DFT results

low-density amorphous InGaZnO4 (5.53 g/cm³), Ga atom (neighbours O at 1.84, 1.87, 1.88 and 1.92 Å; nearest metal Ga at 2.82 Å; 2.29 Å from the defect) at an O vacancy (charge +2; the missing O was bonded to 1 Ga and 3 Zn; nearest metals Ga at 2.3 Å, Zn at 2.6 Å, Zn at 3.1 Å, Zn at 3.5 Å and Ga at 3.6 Å) / LAK on r2SCAN geometries (remark: such values missed their lab check; a learned potential made the glass) / quadrupole interaction constant C_Q of the ⁷¹Ga nucleus: 33.5 MHz / asymmetry ηQ of the quadrupole coupling tensor: 0.35